Simulation summary

RPBE on r2SCAN geometries predicts that K in solid solution in NiAl (No. 221) (chemical potentials bounded by the elemental phases or spontaneous vacancy formation, competing compounds not considered) (remark: the same calculation in r2SCAN missed its lab check) has an equilibrium E_a for Al-vacancy-assisted diffusion from the ground-state site, Ni-rich of 2.11 eV and an equilibrium activation energy Q for diffusion via Al vacancies in the Al-rich limit, measured from its lowest-energy site of 3.31 eV.